DFT results

## Si3Ge:In (P-4m2, [In] = 2.5×10²⁰ cm⁻³, 0.694% of Si sites), ordered alloy, periodic array of neutral dopants, site beside 2 Si and 2 Ge, at the undoped r2SCAN lattice, site symmetry mm2, no spin-orbit coupling
LAK on r2SCAN geometries results
remark: the same calculation in HSE06 missed its lab check; another form is close in energy, and other methods may prefer it
optical effective mass of the holes: 0.359 m_e
unscreened plasma energy: 0.982 eV

## cubic GaAl3P4 (space group No. 215), Bi substitutional on P, ordered compound, μ_i set to the pure elements
rev-vdW-DF2 with HSE06 band edges results
remark: not checked against measurements
formation energy with Fermi level in mid gap: 2.16 eV
most stable charge with Fermi level in mid gap: 0.00 e

## BO* + * → B* + O* on Ru(0001), with * a surface site
r2SCAN+rVV10//rev-vdW-DF2 results
remark: the same calculation in rev-vdW-DF2 missed its lab check
activation barrier from the adsorbed reactant: 1.99 eV

## OH-terminated amorphous Al2O3 (7.2 OH nm⁻²), C atom (bonded to H and 2 C; C-C 1.41 Å; one of 3 alike) of intact adsorbed MgCp2, at a coverage of 0.90/nm²
HSE06 ΔSCF on r2SCAN+rVV10 geometries results
remark: its lab check passed, but had no case like this; one small patch, and a learned potential made the glass; the surface is metastable, as it has a lower form; partly dissociated, with a bond stretched by over 18%; a bond of the surface opens
core-level C 1s binding energy (from the vacuum level of the adsorbate-free surface, calibrated to one measured line): 287.90 eV

## electron-impact ion-pair formation from gas-phase WF3Cl2 giving WF2Cl2⁺ and F⁻
r2SCAN-D4//ωB97X-D3(BJ) results
remark: not checked against measurements
thermochemical threshold energy at 0 K: 9.75 eV

## gaseous CFBr3⁻, doublet, anion of: tribromofluoromethane
ωB97X-D3(BJ) results
Hirshfeld charge on the C atom: -0.04 e
Hirshfeld charge on the F atom: -0.10 e
least positive Hirshfeld charge on one Br atom: -0.56 e
most positive Hirshfeld charge on one Br atom: -0.15 e
Hirshfeld spin population on the C atom: 0.41
Hirshfeld spin population on the F atom: 0.04

## Si(100)-(2×1), with one Cl on each dimer atom, etch step (*Si)2(*SiCl)Si• + IF5(g) → (*Si)2(*SiCl)SiF + IF4(g) (the dangling bond taking F from IF5), 1.18 nm² cell
HSE06-D3(BJ)//r2SCAN+rVV10 results
remark: this method missed its lab check on barriers; semilocal DFT tends to lower or remove radicals' barriers
activation barrier (from the adsorbed state): 0.18 eV
transition-state energy (relative to the separated reactants): -0.11 eV

## gaseous WF4(OtBu), name: (tert-butoxo)tetrafluorotungsten
ωB97M-V//ωB97X-D3(BJ) results
remark: not checked against measurements
adiabatic ionization energy (the cation is in loosely held pieces): 7.10 eV

## a free-standing (111) film of 5 cation layers cut from polar orthorhombic (Pca21) HfO2, polar axis c, with 1 × (F⁻ added on the positive face and H⁺ added on the negative face) per 45 Å² cell
one-shot HSE06 on r2SCAN+rVV10 orbitals and geometries results
remark: not checked against measurements; sensitive to the arrangement of H
change in ionisation energy from the bare film (from the bulk band edge, mean of both faces): -0.17 eV

## bare Cu(111) slab, reaction Ru(EtCp)2 → C14H17Ru* + H* (by C-H scission; Ru(EtCp)2 = bis(ethylcyclopentadienyl)ruthenium) at a full inhibitor layer of benzotriazole (bound by benzotriazole → C6H4N3* + ½ H2; 4.7 per nm²), less one molecule per cell,, supercell area of 1.48 nm²
optB88-vdW//r2SCAN+rVV10 results
remark: not checked against measurements; the inhibitors move aside, over an unknown barrier
transition-state energy (relative to the separated reactants): 1.90 eV
activation barrier (from the adsorbed state): 2.68 eV
shift of the transition-state energy by the inhibitor (inhibited less uninhibited surface, each at its best site): 1.72 eV
reaction energy (from the separated reactants to the adsorbed products): 1.39 eV

## Al/1T-PtSe2 monolayer (single adatom), prior to any reaction with the substrate
rev-vdW-DF2 results
remark: the same calculation in r2SCAN+rVV10 missed its lab check
binding energy against the free atom (positive if bound): 2.04 eV

## adsorbate-free β-Si3N4(0001), surface Si atom (bonded to 3 N, and to C of the adsorbate; 0.1 Å below the adsorbate-free surface's top heavy atom) beside reacted SiMe3Cl (split into C3H8Si (on N and Si), H (on N) and Cl (on Si)), at a coverage of 0.67/nm²
r2SCAN ΔSCF on r2SCAN+rVV10 geometries results
remark: its lab check passed, but had no case like this; the surface is metastable, as it has a lower form; other products may be lower
core-level Si 2p3/2 binding energy (from the vacuum level of the adsorbate-free surface, calibrated to one measured line): 106.09 eV
core-level Si 2p3/2 binding-energy shift (relative to the substrate's own line): -0.72 eV
initial-state part of the Si 2p3/2 shift (relative to the substrate's own line): -0.71 eV
final-state (screening) part of the Si 2p3/2 shift (relative to the substrate's own line): -0.01 eV

## single Ru atom on freestanding monolayer 1H-MoS2 with one Mo and three adjacent S atoms removed from the upper face
rev-vdW-DF2 on r2SCAN+rVV10 geometries results
remark: the same calculation in r2SCAN+rVV10 missed its lab check
binding energy (at its deepest site, against the free atom, positive if bound): 7.77 eV
energy relative to the free atom (at the transition state for passing through): -6.94 eV
energy relative to an adatom on the pristine sheet (at its deepest site): -4.57 eV
energy relative to an adatom on the pristine sheet (at the transition state for passing through): -3.74 eV

## e + IrOF → F + IrO+ + 2e (dissociative ionization, gas phase)
B2GP-PLYP-D3(BJ)//ωB97X-D3(BJ) results
remark: not checked against measurements
thermochemical threshold energy at 0 K: 14.81 eV

## Si(SiH3)3-SiH3 (solvent: water), bond at the dash intact, prior to any attack
B3LYP-D4/C-PCM results
Si-Si distance (bond to the leaving group): 2.345 Å

## bare W(110) slab, reaction [C2H3O2]* + MoCl5 → Cl* + [C2H3O2]MoCl4* at a full inhibitor layer of acetic acid (bound by AcOH → C2H3O2* + ½ H2; 7.4 per nm²), less one molecule per cell,, supercell area of 1.48 nm²
r2SCAN+rVV10 results
remark: not checked against measurements; from a constrained structure, not a true saddle; the adsorbed precursor is ionized, so this holds only at about one per cell; the true top may be higher
activation barrier (from the adsorbed state): 2.90 eV